First-principles data

Crystal & Method & Smallest cross-interface atomic separation [Å] & Interface dipole potential [eV] \\
\hline
titanium aluminide (110)/yttrium fluorosulfide (10-10) stack & r2SCAN+rVV10 & 2.03 & 0.355 \\
zirconium (10-10)/silver thiophosphate (110) stack & r2SCAN+rVV10 & 2.43 & -1.04 \\